ordered In0.5Al0.5P [P-4m2], Te substitutional on P, chemical potentials referenced to the elemental phases
functional: r2SCAN with HSE06 band edges
remark: not converged with the cell's size; not checked against measurements
formation energy with the Fermi level at midgap: 0.54 eV
most stable charge state with the Fermi level at midgap: 1 e